Computed values

formula & space group & case & theory & calculated E$_{gap}$ [eV] \\
\hline
Ga$_{3}$PSb$_{2}$ & Imm2, #44 & -3.6% biaxial strain in the (010) plane & r2SCAN & 0.29 \\